Be$_{3}$HgS$_{3}$Se (R3m, rhombohedral), uniaxial [11$\bar{2}$0] strain of -1% by r²SCAN => mean strain normal to the load axis 0.235 %
CdI2-type tin diselenide, uniaxial [1$\bar{1}$00] strain of +0.75% by r2SCAN+D3(BJ) => mean strain normal to the load axis -0.209 %
Cd2HgZnS4 (R3m), +2% uniaxial strain along [1-100] by HSE06 => mean strain normal to the load axis -0.670 %
Cu2ZnGeTe4 (I-42m), -1.5% uniaxial strain along [110] by r²SCAN => mean strain normal to the load axis 0.427 %
Ta5V (P4/mmm), -3% uniaxial strain along [110] by r²SCAN => mean strain normal to the load axis 1.181 %
silver indium telluride (I$\bar{4}$2d, tetragonal), uniaxial [110] strain of +1.5% by HSE06 => mean strain normal to the load axis -0.485 %
silicon carbide (P3m1, trigonal), uniaxial [11$\bar{2}$0] strain of +3% by HSE06 => mean strain normal to the load axis -0.446 %
MoW$_{3}$Se$_{2}$Te$_{6}$ (P3m1, trigonal), uniaxial [1$\bar{1}$00] strain of +1.2% by r2SCAN+rVV10 => mean strain normal to the load axis -0.235 %
rhombohedral molybdenum disulphide, uniaxial [0001] strain of +3% by r2SCAN+D3(BJ) => mean strain normal to the load axis -0.108 %
BaAl2O4 (C2), -3.6% uniaxial strain along [001] by PBEsol => mean strain normal to the load axis 1.314 %
Ir$_{2}$LaB$_{2}$N (I4/mmm, tetragonal), uniaxial [001] strain of +0.8% by r²SCAN => mean strain normal to the load axis -0.268 %
AlIn$_{5}$P$_{4}$Sb$_{2}$ (P3m1, trigonal), uniaxial [1$\bar{1}$00] strain of +1.5% by r²SCAN => mean strain normal to the load axis -0.432 %